Ca vacancy on the Ca-terminated C15-Al2Ca(100) surface, non-reconstructed surface, lowest-γ termination
functional: RPBE + transition-state theory with r²SCAN vibrations
remark: the same calculation in r2SCAN missed its lab check on pure metals' adatoms; this ideal face wouldn't be stable in equilibrium
log10 of the defect diffusion coefficient in cm²/s at 300 °C along the faster of two orthogonal surface directions: -12.5

vacant Si site at the Ca-terminated (010) facet of CaSi (structure type CrB), non-reconstructed surface, lowest-γ termination
functional: RPBE + transition-state theory with r²SCAN vibrations
remark: the same calculation in r2SCAN missed its lab check on pure metals' adatoms; uses lower magnetic states in which it wasn't relaxed
log₁₀(D⊥ / cm² s⁻¹) of the defect at 300 °C, perpendicular to [001]: -25.0
log10(δD_s / cm³ s⁻¹) at 100 °C across [001], stoichiometric crystal: -59.5
log10(δD_s / cm³ s⁻¹) at 300 °C across [001], stoichiometric crystal: -41.4
log10(δD_s / cm³ s⁻¹) at 400 °C across [001], stoichiometric crystal: -36.3

RuSi [Pm-3m, No. 221], silicon-on-ruthenium-site plus ruthenium monovacancy pair
functional: PBEsol + transition-state theory with r²SCAN vibrations
remark: the same calculation in r2SCAN missed its lab check on diffusion in compounds; may depend on the cell's size
log₁₀ of the defect's own diffusivity (cm²/s, not multiplied by defect concentration) at 300 °C: -23.9

TiSi2 [Cmcm, No. 63], V_Ti-V_Si divacancy
functional: PBEsol + transition-state theory with r²SCAN vibrations
remark: the same calculation in r2SCAN missed its lab check on diffusion in compounds; a lower path may exist
log10 of the defect diffusion coefficient along the b axis in cm²/s at 300 °C: -26.7

atomic Pd(ads) on the Pd-terminated (11-20) plane of Fe2P-type Pd2Si, non-reconstructed surface, lowest-γ termination
functional: PBEsol + transition-state theory with r²SCAN vibrations
remark: the same calculation in r2SCAN missed its lab check on pure metals' adatoms; the vibrations may not be converged with the k-points; a lower path may exist; this ideal face wouldn't be stable in equilibrium; the crystal distorts easily, so it may depend on the cell; may be far off, as the crystal is nearly unstable; an unusually small prefactor, for which the harmonic approximation is untested
log₁₀(D⊥ / cm² s⁻¹) of the defect at 300 °C, perpendicular to [001]: -15.1

the Mo adatom on bcc Mo(321), ideal cut
functional: r²SCAN + transition-state theory with r²SCAN vibrations
remark: this method missed its lab check
log10 of the single-defect diffusivity in the [-111] direction in cm² s⁻¹ at 300 °C: -8.1
base-10 logarithm of the surface mass-transport coefficient δD in cm³ s⁻¹ in the [-111] direction at 100 °C: -27.1
base-10 logarithm of the surface mass-transport coefficient δD in cm³ s⁻¹ in the [-111] direction at 300 °C: -21.0
base-10 logarithm of the surface mass-transport coefficient δD in cm³ s⁻¹ in the [-111] direction at 400 °C: -19.3

Al3Ir [P63/mmc, No. 194], Al vacancy defect (VAl)
functional: r²SCAN + transition-state theory with r²SCAN vibrations
remark: this method missed its lab check on diffusion in compounds; the crystal distorts easily, so it may depend on the cell
log10 of the defect diffusion coefficient along the c axis in cm²/s at 300 °C: -9.7

vacant surface lattice site on (210)-oriented fcc Al, ideal bulk-truncated surface
functional: PBEsol + transition-state theory with r²SCAN vibrations
remark: the same calculation in r2SCAN missed its lab check on pure metals' adatoms; this ideal face wouldn't be stable in equilibrium
log₁₀(D⊥ / cm² s⁻¹) of the defect at 300 °C, perpendicular to [001]: -7.7